Calculated properties

crystal; system; theory; remark; barrier for the wall to step through the defect (easier direction) [eV]; barrier for the wall to step through the defect (harder direction) [eV]; highest overall climb for the wall to pass the defect (easier direction) [eV]; highest overall climb for the wall to pass the defect (harder direction) [eV]
niobium substituted on the hafnium site at the 180° domain wall on (100) in ferroelectric Pca2_1 HfO₂; tetragonal order reversed, polar layers in registry, q = +1 e, defect site (0, 0, 0) referred to the non-polar parent cell, 1 defect / 51 Å² of wall, O-through-cation-plane wall motion; r²SCAN on r²SCAN+rVV10 geometries; "not checked against measurements; uncorrected for its images' field, which can attract the wall"; 0.128; 0.187; 0.186; 0.188